| Crystal | System | Functional | Remark | ΔE‡ (from the adsorbed state) [eV] |
|---|---|---|---|---|
| clean InN(0001)-2×2 with In adatoms | reaction NH2N(CH3)2(g) → NH2* + N(CH3)2* (dissociative adsorption; NH2 goes to the In rest atom and N(CH3)2 to the In adatom) at an adatom and the nearest rest atom (bare In and bare In), 1.30 nm² cell | rev-vdW-DF2//r2SCAN+rVV10 | r2SCAN+rVV10 missed its lab check on barriers; its electronic state is in doubt; the surface has already gained unpaired spins | 0.77 |